Calculated properties

- MnPb2F6 (space group C2/m): r2SCAN+U formation enthalpy -2.66 eV/atom
- scheelite-type ytterbium orthoarsenate: r²SCAN formation enthalpy -2.40 eV/atom
- PtBi2O2Br4 (space group P2_1/m): r2SCAN+rVV10 formation enthalpy -0.92 eV/atom
- CoAcO3 (space group R-3c), spin polarization neglected: r2SCAN+U formation enthalpy -2.50 eV/atom
- CrNaGe2O6 pyroxene: r2SCAN+rVV10 formation enthalpy -2.08 eV/atom
- Mo2Ca5As4S2 (space group C2/m): r²SCAN formation enthalpy -1.26 eV/atom
- Na2LiAs (space group P63/mmc): r²SCAN formation enthalpy -0.65 eV/atom
- SnP2S6 (space group R3): optB86b-vdW formation enthalpy -0.30 eV/atom